## 2H-WSe2, Se vacancy defect (Vac_Se), net spin 0 μB at charge 0 and 1 μB at charge -1
HISS results
remark: such barriers missed their lab check, and real ones can be far lower
Marcus capture barrier (electron capture at charge 0): 0.24 eV
Marcus capture barrier (hole capture at charge -1): 1.78 eV